First-principles data

MACE-MPA-0 (machine-learned potential) predicts that orthorhombic Sc4CuAgGa6 in #42 (remark: doubtful: the cell and its end members may not have kept one structure) has an alloy formation enthalpy from the Pmm2 parent compounds Sc2CuGa3 and Sc2AgGa3 of 2.530 meV/atom.